Calculated properties

| crystal | symmetry | case | functional | remark | result |
|---|---|---|---|---|---|
| amorphous In-Ga-Zn-O (In:Ga:Zn = 4:2:3) | - | Zn atom (bonded to 5 O; 2.59 Å from the defect) at an O vacancy holding one H (charge -1; as H on metal; the missing O was bonded to 3 In and 1 Zn; nearest metals In at 1.9 Å, In at 2.2 Å, In at 2.2 Å, In at 2.4 Å and Zn at 2.9 Å) | DFT-r2SCAN | such values missed their lab check; a learned potential made the glass; it may ionize in a larger cell; metals trap two of the electrons, and in HSE06 such forms are almost never as stable as charge +1 | C_Q (e²qQ/h) of ⁶⁷Zn 14.1 MHz; η (EFG) 0.68 |
| ZrHfO4 | Pc | substitutional silicon impurity at the hafnium site next to an oxygen interstitial, polar orthorhombic phase, Hf and Zr in alternate (001) planes, charge 0, atom: O with 1 O at 1.44 Å, 1 Hf at 2.15 Å and 1 Zr at 2.17 Å, bonded to the defect's own O | PBEsol ΔSCF on r2SCAN geometries | such values missed their lab check | ΔEB(O 1s) relative to the same site in the perfect lattice 2.07 eV; O 1s binding energy minus its site-averaged value in the defect-free lattice 1.84 eV |